Calculated properties

Within HSE06, Sn substituting for Ga (site 1 of 3) in Ca2IrPd3Ga4 (C222) (1 in 12) is found to have a mean density of states in a window of roughly ±0.4 eV centred on EF of 0.346 states/eV per atom.
LaIr2Ge (lanthanum iridium germanide) (I4_1/amd) was studied in HSE06, where its mean density of states in a window of roughly ±0.4 eV centred on EF equals 0.290 states/eV per atom.
Within r²SCAN, a neutral Ni monovacancy (V_Ni) in Fe5Co2Ni intermetallic (Pm) (32 atoms/cell) is found to have a mean density of states in a window of roughly ±0.4 eV centred on EF of 0.610 states/eV per atom, a spin polarization ratio near the Fermi energy of -57.98 %, a net spin magnetic moment per cell of 72.59 μ_B and a maximum atom-resolved spin moment of 2.956 μ_B.
CoAuSn4 intermetallic (P4/mmm) was studied in r²SCAN, where its mean density of states in a window of roughly ±0.4 eV centred on EF equals 0.451 states/eV per atom.
Within PBEsol, Si-site Pd (Pd_Si) in Ta2Si (tantalum silicide) (I4/mcm) (1/8 substitution) is found to have a mean density of states in a window of roughly ±0.4 eV centred on EF of 0.602 states/eV per atom.
A neutral Rh-on-Ga antisite in Y2RhGa6 (P-3) (27-atom cell) was studied in HSEsol, where its mean density of states in a window of roughly ±0.4 eV centred on EF equals 0.409 states/eV per atom.
Within HSE06, Ag2In9Pb (C2/m) (far pair) is found to have a mean density of states in a window of roughly ±0.4 eV centred on EF of 0.370 states/eV per atom.
The neutral C interstitial (C_i) in Sc2TeSe (P-6m2) (48 atoms/cell) was studied in HSE06, where its mean density of states in a window of roughly ±0.4 eV centred on EF equals 0.458 states/eV per atom.
Within PBEsol, a neutral Ag-on-Cu antisite defect (Ag_Cu) (site 2 of 3) in AgCu3Zn4 intermetallic (P4/mmm) (32 atoms/cell) is found to have a mean density of states in a window of roughly ±0.4 eV centred on EF of 0.250 states/eV per atom.
Within r²SCAN, LaRuGe (lanthanum ruthenium germanide) (P4/nmm) is found to have a mean density of states in a window of roughly ±0.4 eV centred on EF of 0.667 states/eV per atom.
A neutral Y monovacancy (V_Y) in Y3PtPd2In3 intermetallic (P31m) (27 atoms/cell) was studied in PBEsol, where its mean density of states in a window of roughly ±0.4 eV centred on EF equals 0.635 states/eV per atom.
Within SCAN+rVV10, NbMo2CrN2 (niobium molybdenum chromium nitride) (P4mm) (remark: doubtful) is found to have a mean density of states in a window of roughly ±0.4 eV centred on EF of 0.353 states/eV per atom, a spin polarization ratio near the Fermi energy of 5.78 % and a maximum atom-resolved spin moment of 2.254 μ_B.
Within PBEsol, Mo-site Nb (Nb_Mo) in Sr2MoAlO6 (strontium molybdenum aluminum oxide) (Fm-3m) (1/4 substitution) is found to have a mean density of states in a window of roughly ±0.4 eV centred on EF of 0.314 states/eV per atom, a spin polarization ratio near the Fermi energy of 50.26 %, a net spin magnetic moment per cell of 2.761 μ_B and a maximum atom-resolved spin moment of 0.518 μ_B.
Pt5S5Se3Te2 (P3m1) was studied in r²SCAN+D3(BJ), where its mean density of states in a window of roughly ±0.4 eV centred on EF equals 0.248 states/eV per atom.
Within PBEsol, Ti-site Ag (Ag_Ti) (site 2 of 3) in Ti3WAl2C2 (titanium tungsten aluminum carbide) (P3m1) (1/12 substitution) is found to have a mean density of states in a window of roughly ±0.4 eV centred on EF of 0.465 states/eV per atom.
Within rev-vdW-DF2, Sr-site Bi (Bi_Sr) in Sr2CuO3 (strontium copper oxide) (Immm) (1/10 substitution) is found to have a mean density of states in a window of roughly ±0.4 eV centred on EF of 0.182 states/eV per atom.
Within HSEsol, RuNiAl12 (Amm2) is found to have a mean density of states in a window of roughly ±0.4 eV centred on EF of 0.337 states/eV per atom.
Within r²SCAN+SOC, Sn-site Bi (Bi_Sn) in Au3In3Sn intermetallic (R-3) (1/4 substitution) is found to have a mean density of states in a window of roughly ±0.4 eV centred on EF of 0.380 states/eV per atom.
Sn substituting for P in BaNbP2O8 (P-3m1) (1 in 6) was studied in r²SCAN+SOC, where its mean density of states in a window of roughly ±0.4 eV centred on EF equals 0.006 states/eV per atom.
Rb-site Ba (Ba_Rb) (10-fold site) in Rb3As2 (rubidium arsenide) (C2/c) (1/18 substitution) was studied in HSEsol, where its mean density of states in a window of roughly ±0.4 eV centred on EF equals 0.675 states/eV per atom.
Within HSE06, Nb3Se4 (P63/m) is found to have a mean density of states in a window of roughly ±0.4 eV centred on EF of 0.294 states/eV per atom.
Co-site Li (Li_Co) (site 3 of 3) in Co3TeO6 (R3) (1/12 substitution) was studied in PBEsol (remark: not the ground state), where its mean density of states in a window of roughly ±0.4 eV centred on EF equals 0.827 states/eV per atom.
Within r²SCAN, a neutral Pt-on-Ga antisite defect (Pt_Ga) in Sr3PtGa3Ge2 (strontium platinum gallium germanide) (P31m) (27 atoms/cell) is found to have a mean density of states in a window of roughly ±0.4 eV centred on EF of 0.422 states/eV per atom.
Within LDA, La substituting for Ba (site 2 of 2) in 6H-BaFeO3 (P63/mmc) (1 in 6) is found to have a mean density of states in a window of roughly ±0.4 eV centred on EF of 0.328 states/eV per atom, a spin polarization ratio near the Fermi energy of -60.63 %, a net spin magnetic moment per cell of 19.04 μ_B and a maximum atom-resolved spin moment of 3.406 μ_B.
Within PBEsol, L12 PtNi3 (Pm-3m) is found to have a mean density of states in a window of roughly ±0.4 eV centred on EF of 1.528 states/eV per atom, a spin polarization ratio near the Fermi energy of -48.73 % and a maximum atom-resolved spin moment of 0.680 μ_B.
Within r²SCAN+SOC, a neutral Zn interstitial in Y6ZnSe5 (C2/m) (36-atom cell) is found to have a mean density of states in a window of roughly ±0.4 eV centred on EF of 0.368 states/eV per atom.
Hf-site Zr (Zr_Hf) in HfCrPt6 intermetallic (P4/mmm) (1/4 substitution) was studied in HSE06, where its mean density of states in a window of roughly ±0.4 eV centred on EF equals 0.517 states/eV per atom, its spin polarization ratio near the Fermi energy equals 11.72 %, its net spin magnetic moment per cell equals 14.18 μ_B and its maximum atom-resolved spin moment equals 3.544 μ_B.
ScAgGa intermetallic (P31m) was studied in HSE06, where its mean density of states in a window of roughly ±0.4 eV centred on EF equals 0.323 states/eV per atom.
A neutral O monovacancy (V_O) (next to 2 Fe) in Sr3Fe2SnO9 (strontium iron tin oxide) (P-3) (45 atoms/cell) was studied in PBEsol, where its mean density of states in a window of roughly ±0.4 eV centred on EF equals 0.254 states/eV per atom, its spin polarization ratio near the Fermi energy equals -34.60 %, its net spin magnetic moment per cell equals 23.48 μ_B and its maximum atom-resolved spin moment equals 3.108 μ_B.
The neutral H interstitial (H_i) in Sr2Rh4CuSb3 (strontium rhodium copper antimonide) (P-4m2) (30 atoms/cell) was studied in r²SCAN, where its mean density of states in a window of roughly ±0.4 eV centred on EF equals 0.602 states/eV per atom.
Within PBEsol, O-site Cl (Cl_O) (site 1 of 3) in RuO2 (ruthenium oxide) (C2/m) (1/24 substitution) is found to have a mean density of states in a window of roughly ±0.4 eV centred on EF of 0.622 states/eV per atom.
Within PBEsol, Nb5WCN5 (Cm) is found to have a mean density of states in a window of roughly ±0.4 eV centred on EF of 0.228 states/eV per atom.